Q: What does DFT (r2SCAN) give for NaNpO6Os (P-31c)?
A: The mh (∥ ab) is 1.8 m_0.

Q: What does DFT (r2SCAN) give for orthorhombic calcium fluoride?
A: The hole effective mass along the c axis is 3.9 m_0, the effective hole mass parallel to b is 4.5 m_0 and the mh* along a is 7.5 m_0.

Task: estimate the r2SCAN+U result for CdCoF6Tl2 (R-3m).
Answer: mh (∥ ab) 37 m_0

Task: estimate the DFT (r2SCAN) result for K2O4PuSc (P2/m).
Answer: effective hole mass parallel to b 12 m_0 and mh* along a 15 m_0